First-principles data

Compound	Symmetry	System	Functional	Remark	Result
Hf3Zr5N8	R-3m	substitutional Cl on the N site (Cl_N) (next to 3 Hf and 3 Zr), 1 in 16	r²SCAN+SOC	doubtful: it includes the strain energy of another functional's geometry	substitution energy 4.4 eV
Y6Zn3Si2Ge	C2/m	-	PET-OMat-S (machine-learned potential)	-	shear modulus (VRH average) 24.62 GPa; Hill-averaged Young's modulus 65.96 GPa; Γ-point frequency of the computational cell's topmost phonon branch 267.2 cm^-1; Y2ZnSi–Y2ZnGe mixing energy (P4/mmm endmembers as reference) 0.671 meV atom⁻¹; polycrystalline Poisson's ratio ν (Hill average) 0.340; aggregate compressional wave velocity VP 4.350 km/s